Calculated properties

Within HSE06 hybrid DFT, Al2InP3 in No. 71 is found to have a cell volume per atom of 17.5 Å³ per atom.
RhNaTe2 in No. 166 was studied in DFT (PBEsol), where its bulk modulus K equals 45 GPa.